| crystal | symmetry | theory | specific heat capacity at constant volume c<sub>V</sub> (T = 298 K) [J g⁻¹ K⁻¹] |
|---|---|---|---|
| As1 Gd2 O8 V1 | I-4m2, no. 119 | r²SCAN | 0.392 |